Calculated properties

h-BN [P63/mmc] | revPBE | calculated band gap: 3.49 eV [measured: band gap 6.4 eV (hexagonal, approximate)]
Pb2NbTiO6 [P4/mmm], +2.4% biaxial strain in the (110) plane | PET-OMat-S (machine-learned potential) | V/N: 13.6 Å³/atom
tetragonal Ti₃Ta₂Al₁₁ [P4mm, #99] | DFT-PBE | formation energy from the elements: -0.36 eV atom⁻¹
tetragonal MnFe₅Ni₆ [P4/mmm, #123], -1% biaxial strain in the (001) plane | DFT-PBEsol | V/N: 10.6 Å³/atom
orthorhombic ordered Ge₀.₃₇₅Si₀.₆₂₅ [Amm2, #38] | SevenNet-l3i5 (machine-learned potential) | frequency of the lowest Γ-point optical mode (negative values denote imaginary frequencies): 92.09 1/cm
Cr2SO6 [P42/mnm] | PBE+U | total magnetic moment per atom: 0.00 Bohr magnetons per atom
orthorhombic CuCoPtNi [Pmmm, #47] | DFT-PBEsol | N(EF): 1.349 states/eV per atom | avg. Fermi velocity vF: 2.563 10⁵ m/s | spin polarization near EF: -62.28 % | highest spin magnetic moment among all atomic sites: 1.720 μB
orthorhombic ordered Zr₀.₇₅Hf₀.₂₅O₂ [Pmmm, #47] | SevenNet-l3i5 (machine-learned potential) | V/N: 11.3 Å³/atom
monoclinic ordered Sc₀.₇₅Al₀.₂₅N [Pm, #6] | DFT-PBE | V/N: 12.8 Å³/atom
CdI2-type PtSe₂, +1% biaxial strain in the (0001) plane | PBE+D3(BJ) | density of electronic states g(E) within roughly 0.2 eV on either side of the Fermi level: 0.246 states/eV per atom | E_strain: 2.360 meV atom⁻¹ | mean in-plane stress σ∥ (positive = tensile): 1.907 GPa
monoclinic ordered Ge₁.₅Si₁.₅N₄ [Pm, #6], -3% uniaxial strain along [001], other dimensions held | DFT-PBEsol | hole eff. mass (directional harmonic avg.): 1.281 m_e | σ_uniaxial (tensile > 0): -10.04 GPa
NbTiO4 [P21/c] | DFT-PBE | total magnetic moment per atom: 0.09 Bohr magnetons per atom